Calculated properties

Task: estimate the RPBE on r²SCAN+rVV10 geometries result for a short-circuited LaNiO<sub>3</sub>(001)/ZrO<sub>2</sub>(001)/LaNiO<sub>3</sub>(001) capacitor with a polar Pca2_1 film and NiO<sub>2</sub>-terminated electrodes (8 cation planes, Pm-3m perovskite LaNiO<sub>3</sub> strained to fit the film, abrupt monodomain, fluorite (cubic) polarization reference) (remark: the same calculation in HSE06 missed its lab check; the electrode is strained by up to 5.7%; an electrode reconstructed; sensitive to spin; carriers spilled into the film in r2SCAN+rVV10, so barriers and fields reflect a pinned band edge, not the interface).
Answer: conduction-band offset from the electrode Fermi level (P away from the interface) 3.83 eV, Φ<sub>n</sub> (P pointing toward the interface) 3.81 eV, Schottky barrier for holes Φ<sub>Bp</sub> (P away from the contact) 0.12 eV and hole Schottky barrier height with polarization pointing toward the interface 0.15 eV

Q: What does r²SCAN+rVV10 give for a ferroelectric Pca2_1 Hf<sub>0.5</sub>Zr<sub>0.5</sub>O<sub>2</sub>(001) film sandwiched between W(110) electrodes under short-circuit conditions (8 cation planes thick, ordered alloy, bcc W strained to fit the film, abrupt single-domain model, polarization counted from cubic fluorite, with Hf in place of all the outermost cations at its top interface, polarized away from the top interface) (remark: the same calculation in HSE06 missed its lab check)?
A: The conduction-band offset from the electrode Fermi level (P away from the interface) is 1.50 eV, the Φ<sub>n</sub> (P pointing toward the interface) is 2.06 eV, the Schottky barrier for holes Φ<sub>Bp</sub> (P away from the contact) is 3.12 eV and the hole Schottky barrier height with polarization pointing toward the interface is 2.56 eV.

Task: estimate the PBEsol on r²SCAN+rVV10 geometries result for the TiN/o-ZrO<sub>2</sub>/TiN stack in short circuit ((001)-oriented Pca2_1 film, Ti-terminated (111) electrodes) (8 cation planes thick, rock-salt TiN strained to fit the film, abrupt single-domain model, polarization counted from cubic fluorite, with 1/2 O removed and 1/2 F added for each outermost cation at its top interface, polarized toward the top interface) (remark: the same calculation in HSE06 missed its lab check).
Answer: conduction-band offset from the electrode Fermi level (P away from the interface) 0.73 eV, Φ<sub>n</sub> (P pointing toward the interface) 0.60 eV, Schottky barrier for holes Φ<sub>Bp</sub> (P away from the contact) 3.14 eV and hole Schottky barrier height with polarization pointing toward the interface 3.28 eV

Task: estimate the LDA on r²SCAN+rVV10 geometries result for a Pca2_1 ZrO<sub>2</sub>(001) ferroelectric capacitor with RhAl(110) top and bottom electrodes in short circuit (t<sub>FE</sub> = 8 cation layers, RhAl (CsCl type) strained to the FE, abrupt interfaces, single domain, P referenced to Fm-3m fluorite) (remark: the same calculation in HSE06 missed its lab check).
Answer: Φ<sub>n</sub> (P pointing toward the interface) 1.73 eV

Q: What does RPBE on r²SCAN+rVV10 geometries give for a tetragonal KNbO<sub>3</sub>(001) thin film (space group P4mm) with iridium (001) top and bottom electrodes shorted together (thickness 16 cation planes, terminated by NbO<sub>2</sub> at the lower and KO at the upper interface, face-centered cubic iridium strained to match the film, abrupt junctions, single domain, P spontaneously reversed to point to the top electrode) (remark: the same calculation in HSE06 missed its lab check; sensitive to the k-mesh; a band edge is near the Fermi level in r2SCAN+rVV10, so carriers may spill into the film)?
A: The conduction-band offset from the electrode Fermi level (P away from the interface) is 0.15 eV, the Φ<sub>n</sub> (P pointing toward the interface) is -0.14 eV, the Schottky barrier for holes Φ<sub>Bp</sub> (P away from the contact) is 1.50 eV and the hole Schottky barrier height with polarization pointing toward the interface is 1.78 eV.

Q: What does HSE06 band edges on the r²SCAN+rVV10 line-up give for a short-circuited SrVO<sub>3</sub>(001)/Hf<sub>0.5</sub>Zr<sub>0.5</sub>O<sub>2</sub>(001)/SrVO<sub>3</sub>(001) capacitor with a polar Pca2_1 film and SrO-terminated electrodes (8 cation planes thick, ordered alloy, cubic perovskite SrVO3 strained to fit the film, abrupt single-domain model, polarization counted from cubic fluorite) (remark: this method missed its lab check; the electrode is strained by up to 6.8%; sensitive to spin)?
A: The conduction-band offset from the electrode Fermi level (P away from the interface) is 1.96 eV, the Φ<sub>n</sub> (P pointing toward the interface) is 2.69 eV, the Schottky barrier for holes Φ<sub>Bp</sub> (P away from the contact) is 3.81 eV and the hole Schottky barrier height with polarization pointing toward the interface is 3.08 eV.

Task: estimate the HSE06 band edges on the r²SCAN+rVV10 line-up result for a shorted capacitor of polar (Pca21) Hf0.5Zr0.5O2 (001) between O-ended IrO2(100) electrodes (8 cation planes thick, ordered alloy, rutile IrO2 strained to fit the film, abrupt single-domain model, polarization counted from cubic fluorite, with 1/2 O removed and 1/2 F added for each outermost cation at its top interface, polarized away from the top interface) (remark: this method missed its lab check).
Answer: conduction-band offset from the electrode Fermi level (P away from the interface) 3.27 eV, Φ<sub>n</sub> (P pointing toward the interface) 2.02 eV, Schottky barrier for holes Φ<sub>Bp</sub> (P away from the contact) 2.47 eV and hole Schottky barrier height with polarization pointing toward the interface 3.72 eV

Task: estimate the r²SCAN+rVV10 result for a shorted capacitor of wurtzite Zn0.67Mg0.33O (0001) between N-ended MoN(0001) electrodes (8 cation planes thick, ordered alloy with zigzag chains of the rarer cation, NiAs-type MoN strained to fit the film, abrupt single-domain model) (remark: the same calculation in HSE06 missed its lab check; an electrode reconstructed; carriers spilled into the film in r2SCAN+rVV10, so barriers and fields reflect a pinned band edge, not the interface).
Answer: conduction-band offset from the electrode Fermi level (P away from the interface) 2.24 eV, Φ<sub>n</sub> (P pointing toward the interface) 1.74 eV, Schottky barrier for holes Φ<sub>Bp</sub> (P away from the contact) -0.08 eV and hole Schottky barrier height with polarization pointing toward the interface 0.43 eV

Q: What does PBEsol with a finer k-mesh on r²SCAN+rVV10 geometries give for a ferroelectric Pca2_1 HfO<sub>2</sub>(111) film sandwiched between Ru(0001) electrodes under short-circuit conditions (6 cation planes thick, hcp Ru strained to fit the film, abrupt single-domain model, polarization counted from cubic fluorite, with 1/2 N added for each outermost cation at its top interface, polarized toward the top interface) (remark: the same calculation in HSE06 missed its lab check)?
A: The conduction-band offset from the electrode Fermi level (P away from the interface) is 1.88 eV, the Φ<sub>n</sub> (P pointing toward the interface) is 2.22 eV, the Schottky barrier for holes Φ<sub>Bp</sub> (P away from the contact) is 2.52 eV and the hole Schottky barrier height with polarization pointing toward the interface is 2.18 eV.

Task: estimate the PBEsol with a finer k-mesh on r²SCAN+rVV10 geometries result for the Pt(111)/wz-AlN(0001)/Pt(111) heterostructure under short-circuit conditions (8 cation planes thick, fcc Pt strained to fit the film, abrupt single-domain model, with 1/3 N removed for each outermost cation at its top interface, polarized toward the top interface) (remark: the same calculation in HSE06 missed its lab check; an electrode reconstructed).
Answer: conduction-band offset from the electrode Fermi level (P away from the interface) 2.92 eV, Φ<sub>n</sub> (P pointing toward the interface) 1.10 eV, Schottky barrier for holes Φ<sub>Bp</sub> (P away from the contact) 1.24 eV and hole Schottky barrier height with polarization pointing toward the interface 3.06 eV

Q: What does PBEsol on r²SCAN+rVV10 geometries give for a short-circuited capacitor of tetragonal P4mm PbTiO<sub>3</sub> (001) between a SrO-terminated SrRuO<sub>3</sub>(001) bottom electrode and a SrO-terminated SrVO<sub>3</sub>(001) top electrode (17 cation planes thick, ending in TiO2, cubic perovskite SrRuO3 and cubic perovskite SrVO3 strained to fit the film, abrupt single-domain model, polarized away from the top interface, reached by spontaneous reversal from the opposite polarity) (remark: the same calculation in HSE06 missed its lab check; carriers spilled into the film in r2SCAN+rVV10, so barriers and fields reflect a pinned band edge, not the interface)?
A: The conduction-band offset from the electrode Fermi level (P away from the interface) is 0.79 eV, the Φ<sub>n</sub> (P pointing toward the interface) is -0.26 eV, the Schottky barrier for holes Φ<sub>Bp</sub> (P away from the contact) is 0.82 eV and the hole Schottky barrier height with polarization pointing toward the interface is 1.87 eV.

Q: What does r²SCAN+rVV10 give for the TiN/o-Hf<sub>0.5</sub>Zr<sub>0.5</sub>O<sub>2</sub>/TiN stack in short circuit ((001)-oriented Pca2_1 film, N-terminated (111) electrodes) (8 cation planes thick, ordered alloy, rock-salt TiN strained to fit the film, abrupt single-domain model, polarization counted from cubic fluorite, with 1/2 O added and 1/2 H added for each outermost cation at its top interface, polarized away from the top interface) (remark: the same calculation in HSE06 missed its lab check; an electrode reconstructed)?
A: The conduction-band offset from the electrode Fermi level (P away from the interface) is 3.31 eV, the Φ<sub>n</sub> (P pointing toward the interface) is 4.38 eV, the Schottky barrier for holes Φ<sub>Bp</sub> (P away from the contact) is 1.36 eV and the hole Schottky barrier height with polarization pointing toward the interface is 0.28 eV.